Simulation summary

Ir(CH3C(O)CC(CH3)O)(acac)2 adsorbed on Ir(211), acac: acetylacetonate
functional: rev-vdW-DF2
minimum Ir-Ir bond length between adsorbate and surface: 2.53 Å
smallest bond length between C of the adsorbate and Ir of the surface: 2.14 Å
smallest bond length between O of the adsorbate and Ir of the surface: 2.03 Å
max. C-C bond length (adsorbate): 1.51 Å
length of the longest Ir-O bond within the adsorbed species: 2.06 Å
length of the longest C-O bond within the adsorbed species: 1.33 Å